Ca₃Au₂Ge (Cmmm); r2SCAN; mean Bader basin volume (Ca): 13.9 Å³; mean Bader basin volume (Au): 33.2 Å³; mean Bader basin volume (Ge): 33.2 Å³
Mo₈Cr (I4/mmm); r2SCAN; mean Bader basin volume (Mo): 15.7 Å³; mean Bader basin volume (Cr): 12.0 Å³
thorium nitride fluoride (R3̄m); r2SCAN; mean Bader basin volume (Th): 18.5 Å³; mean Bader basin volume (N): 15.7 Å³; mean Bader basin volume (F): 13.0 Å³
BaPb₂Cl₆ (P3̄1m); r2SCAN+rVV10; mean Bader basin volume (Ba): 28.4 Å³; mean Bader basin volume (Pb): 24.1 Å³; mean Bader basin volume (Cl): 36.9 Å³
Zr5Ti7O24 (Pc); r2SCAN; mean Bader basin volume (Zr): 9.9 Å³; mean Bader basin volume (Ti): 6.9 Å³; mean Bader basin volume (O): 12.0 Å³
ZrPd₈Al₂ (Immm); r2SCAN; mean Bader basin volume (Zr): 12.3 Å³; mean Bader basin volume (Pd): 18.2 Å³; mean Bader basin volume (Al): 6.3 Å³
MnTeO₄ (P2/c); r2SCAN+U; mean Bader basin volume (Mn): 9.7 Å³; mean Bader basin volume (Te): 9.0 Å³; mean Bader basin volume (O): 13.0 Å³
Ca₂LaRuC₄ (C2/m); r2SCAN; mean Bader basin volume (Ca): 13.9 Å³; mean Bader basin volume (La): 21.0 Å³; mean Bader basin volume (Ru): 21.5 Å³; mean Bader basin volume (C): 16.2 Å³
MnSnGeO₆ (P4₂nm); r2SCAN+U; mean Bader basin volume (Mn): 6.8 Å³; mean Bader basin volume (Sn): 9.5 Å³; mean Bader basin volume (Ge): 6.1 Å³; mean Bader basin volume (O): 11.6 Å³
MgIn3Ga3 (R-3); r2SCAN; mean Bader basin volume (Mg): 7.7 Å³; mean Bader basin volume (In): 25.9 Å³; mean Bader basin volume (Ga): 22.2 Å³
Y₆GeSe₅ (C2/m); r2SCAN; mean Bader basin volume (Y): 16.2 Å³; mean Bader basin volume (Ge): 34.0 Å³; mean Bader basin volume (Se): 32.1 Å³
Co₅FeO₁₂ (C2/m); r2SCAN+U+rVV10; mean Bader basin volume (Co): 6.8 Å³; mean Bader basin volume (Fe): 6.4 Å³; mean Bader basin volume (O): 11.5 Å³